Ti3B3N (#63); r2SCAN+rVV10; density 4.81 g/cm³; E_hull (compound itself excluded from the hull) 19 meV per atom; cohesive energy of the solid 6.82 eV atom⁻¹; N(EF) 0.28 per eV per atom
lanthanum iridium phosphide LaIr2P (#63); r2SCAN; density 12.50 g/cm³; E_hull (compound itself excluded from the hull) 28 meV per atom; cohesive energy of the solid 6.46 eV atom⁻¹; N(EF) 0.32 per eV per atom
gadolinium gallium fluoride GdGaF6 (#148); r2SCAN; density 4.67 g/cm³; E_hull (compound itself excluded from the hull) 56 meV per atom; cohesive energy of the solid 5.12 eV atom⁻¹
Y2MnFeO6 (P21/c); r2SCAN; density 5.71 g/cm³; E_hull (compound itself excluded from the hull) 14 meV per atom; cohesive energy of the solid 6.23 eV atom⁻¹
europium bromide Eu2Br5 (#11); r2SCAN+rVV10; density 5.32 g/cm³; E_hull (compound itself excluded from the hull) -75 meV per atom; cohesive energy of the solid 3.87 eV atom⁻¹; N(EF) 1.41 per eV per atom
Nb8Ta8C6F (#156), NSP calculation; r2SCAN; density 11.36 g/cm³; cohesive energy of the solid 7.52 eV atom⁻¹; N(EF) 0.615 per eV per atom
lanthanum osmium germanide LaOsGe3 (#107); PBEsol; density 9.22 g/cm³; E_hull (compound itself excluded from the hull) -51 meV per atom; N(EF) 0.40 per eV per atom
scandium selenide Sc5Se6 (#12); r2SCAN; density 4.84 g/cm³; E_hull (compound itself excluded from the hull) -23 meV per atom; cohesive energy of the solid 5.15 eV atom⁻¹; N(EF) 0.48 per eV per atom
spinel tin(IV) nitride; r2SCAN+rVV10; density 7.47 g/cm³; E_hull (compound itself excluded from the hull) 8 meV per atom; cohesive energy of the solid 4.24 eV atom⁻¹; vs experiment: density = 7.42 g/cm³ (γ, spinel)
thulium hafnium nitride Tm4HfN5 (#87); r2SCAN; density 11.70 g/cm³; E_hull (compound itself excluded from the hull) 7 meV per atom; N(EF) 0.13 per eV per atom
thallium copper selenide TlCu3Se2 (#12); r2SCAN; density 7.78 g/cm³; E_hull (compound itself excluded from the hull) 20 meV per atom; cohesive energy of the solid 3.38 eV atom⁻¹
hafnium iron germanide Hf4Fe4Ge7 (#139); r2SCAN; density 10.43 g/cm³; E_hull (compound itself excluded from the hull) 10 meV per atom; cohesive energy of the solid 5.19 eV atom⁻¹; N(EF) 0.43 per eV per atom
CoSc16Ge15O56 (R-3m); r2SCAN; density 5.19 g/cm³; E_hull (compound itself excluded from the hull) 3 meV per atom; cohesive energy of the solid 6.00 eV atom⁻¹
Pt6CuSn intermetallic (#225); r2SCAN; density 18.22 g/cm³; E_hull (compound itself excluded from the hull) 31 meV per atom; cohesive energy of the solid 5.37 eV atom⁻¹; N(EF) 0.84 per eV per atom
rubidium lead oxide Rb2Pb4O7 (#2); r2SCAN; density 7.40 g/cm³; E_hull (compound itself excluded from the hull) -7 meV per atom; cohesive energy of the solid 3.78 eV atom⁻¹
beta-Ta3Ge; r2SCAN+rVV10; density 14.94 g/cm³; E_hull (compound itself excluded from the hull) -40 meV per atom; cohesive energy of the solid 7.61 eV atom⁻¹; N(EF) 0.47 per eV per atom; vs experiment: Ta3Ge (Fe3P type, I-4): density = 14.83 g/cm³ (X-ray density, X-ray powder diffraction)
CdCu2SiTeS3 (#8); r2SCAN; density 4.83 g/cm³; E_hull (compound itself excluded from the hull) 58 meV per atom; cohesive energy of the solid 3.58 eV atom⁻¹
Hf6C5S (#12); r2SCAN; density 12.11 g/cm³; cohesive energy of the solid 7.76 eV atom⁻¹; N(EF) 0.202 per eV per atom
Cr4Sn3BP8O32 (#8); r2SCAN+U; density 3.87 g/cm³; E_hull (compound itself excluded from the hull) 144 meV per atom
Hg7Cu16SrGe8S32 (#8); r2SCANh; density 5.32 g/cm³; E_hull (compound itself excluded from the hull) 14 meV per atom
Na2Sb3Te6 (#12); r2SCAN+rVV10; density 5.47 g/cm³; cohesive energy of the solid 2.72 eV atom⁻¹; N(EF) 0.389 per eV per atom
cubic SrTiO3 (Pm-3m); r2SCAN; density 5.11 g/cm³; cohesive energy of the solid 6.45 eV atom⁻¹; vs experiment: density = 5.13 g/cm³ (isometric, single crystal)
ScPtSi (Pnma); r2SCAN; density 8.96 g/cm³; E_hull (compound itself excluded from the hull) -57 meV per atom; cohesive energy of the solid 6.05 eV atom⁻¹; N(EF) 0.36 per eV per atom
chromium telluride CrTe5 (#10); r2SCAN; density 6.34 g/cm³; E_hull (compound itself excluded from the hull) 64 meV per atom; cohesive energy of the solid 2.60 eV atom⁻¹; N(EF) 0.24 per eV per atom
sodium strontium iron fluoride NaSrFeF6 (#19); r2SCAN+U; density 3.60 g/cm³; E_hull (compound itself excluded from the hull) 1 meV per atom
Y15ScAu16 intermetallic (#225); r2SCAN; density 10.29 g/cm³; E_hull (compound itself excluded from the hull) 42 meV per atom; cohesive energy of the solid 4.68 eV atom⁻¹; N(EF) 0.49 per eV per atom
Ba7Sr8Ge(O2)16 (P1); r2SCAN; density 4.97 g/cm³; E_hull (compound itself excluded from the hull) 142 meV per atom; cohesive energy of the solid 4.53 eV atom⁻¹
YPdSn (P-62m); r2SCAN; density 7.99 g/cm³; E_hull (compound itself excluded from the hull) 5 meV per atom; cohesive energy of the solid 4.80 eV atom⁻¹; N(EF) 0.34 per eV per atom
lithium vanadium oxide Li3V5O10 (#2); r2SCAN+U; density 3.99 g/cm³; E_hull (compound itself excluded from the hull) 57 meV per atom
ErAu2 intermetallic (#139); r2SCAN; density 15.36 g/cm³; E_hull (compound itself excluded from the hull) -78 meV per atom; N(EF) 0.32 per eV per atom
ErO4N (#39); r2SCAN+rVV10; density 5.81 g/cm³; E_hull (compound itself excluded from the hull) 15 meV per atom
Sn2Zn2AsP3 (#5); r2SCAN+rVV10; density 4.84 g/cm³; E_hull (compound itself excluded from the hull) 2 meV per atom; cohesive energy of the solid 3.26 eV atom⁻¹